DFT results

Q: What does r2SCAN-L give for the point defect Tl_Ga in Mg-Zn-Ga compound Mg6ZnGa in I4/mmm, tetragonal (1 in 5) (remark: doubtful: it includes the strain energy of another functional's geometry)?
A: The substitutional energy is 0.60 eV.

Q: What does rSCAN give for Li substituting for Ga in Ga2S2Te in I41md (1 in 12) (remark: doubtful: it includes the strain energy of another functional's geometry)?
A: The substitutional energy is 0.51 eV.

Q: What does r2SCAN meta-GGA give for the point defect Hf_Y in cesium yttrium zinc telluride (CsYZnTe3) in Cmcm, orthorhombic (1 in 6)?
A: The substitutional energy is 2.88 eV.

Task: estimate the HSE06 hybrid DFT result for the point defect Ge_Al in cadmium aluminum telluride (CdAl2Te4) in P-42m, tetragonal (1 in 8).
Answer: substitutional energy 1.96 eV

Q: What does DFT (PBEsol) give for the point defect Ga_Al (site 1 of 3) in Ca-Mg-Au-Al compound Ca2MgAu3Al4 in C222, orthorhombic (1 in 12) (remark: doubtful: it relaxed to a cell whose proportions differ from the given one's by over 8%)?
A: The substitutional energy is 0.20 eV.

Q: What does DFT (PBEsol) give for the point defect Au_Mg (10-fold site) in Ba-Mg-Al compound BaMg8Al4 in I4/mmm, tetragonal (1 in 32) (remark: doubtful)?
A: The substitutional energy is -1.20 eV.

Task: estimate the r2SCAN meta-GGA result for Ge substituting for Pb (site 1 of 3) in MgPb3Sn2S6 in P3m1 (1 in 9).
Answer: substitutional energy 0.94 eV

Task: estimate the HSE06 hybrid DFT result for Ni substituting for Si in FeSi2 in P4/mmm (1 in 16).
Answer: substitutional energy 0.31 eV

Task: estimate the DFT (PBEsol) result for Ge substituting for Ga (5-fold site) in SrPtCuGa2 in Cmme (1 in 12).
Answer: substitutional energy -0.23 eV

Q: What does r2SCAN meta-GGA give for the point defect Br_Te (2-fold site) in Al5Sb3Te3 in Pm, monoclinic (1 in 9) (remark: doubtful)?
A: The substitutional energy is 0.14 eV.

Q: What does r2SCAN meta-GGA give for the point defect Ba_Cs in CsKCl2F2 in I4mm, tetragonal (1 in 5)?
A: The substitutional energy is -3.99 eV.

Task: estimate the MACE-MPA-0 (machine-learned potential) result for the point defect Ga_Mg in MgLaNO in Pca21, orthorhombic (1 in 8).
Answer: substitutional energy 1.79 eV

Task: estimate the HSE06 hybrid DFT result for the point defect Zn_Al in Co-Fe-Al compound Co2FeAl in Fm-3m, cubic (1 in 8) (remark: doubtful: it includes the strain energy of another functional's geometry).
Answer: substitutional energy 1.45 eV

Task: estimate the DFT-LDA result for the point defect Zn_Cd (site 1 of 3) in Cd6S5Se in P-4m2, tetragonal (1 in 12) (remark: doubtful: it includes the strain energy of another functional's geometry).
Answer: substitutional energy -0.36 eV

Q: What does r2SCAN meta-GGA give for Ti substituting for Zr in beta-ZrSi in Cmcm (1 in 12)?
A: The substitutional energy is 0.62 eV.

Q: What does DFT (PBEsol) give for the point defect Cd_Hg (site 2 of 4) in Hg4BiS2Cl5 in P21, monoclinic (1 in 8)?
A: The substitutional energy is -0.79 eV.